First-principles data

crystal	symmetry	system	theory	calculated band gap [eV]
BaAl2SnO6	R-3	in the unit cell of BaAl2PbO6	hybrid DFT (HSE06)	5.07
W2S3Se	R3m	-	HSE06+D3(BJ)	0.78